First-principles data

When the recoil ejection of AlCl from the surface of restructured form of amorphous Al2O3 with OH, subsequently with OH swapped for Cl at 5.4/nm² (kick along the outward normal to the group fragment of 1 Al and 1 Cl as a whole with ligands that it shared with its neighbours, which has 3 Al-O and 1 Cl-Al bonds to the surface and whose Al lies 3.80 Å below the highest atom, 1.11 nm² cell at 0 K, one trajectory after a recoil of 28.84 eV) is calculated with r2SCAN molecular dynamics (remark: a learned potential made the glass), the kinetic energy of the fragment of 1 Al and 1 Cl along the normal (at 103.03 fs) is 8.46 eV.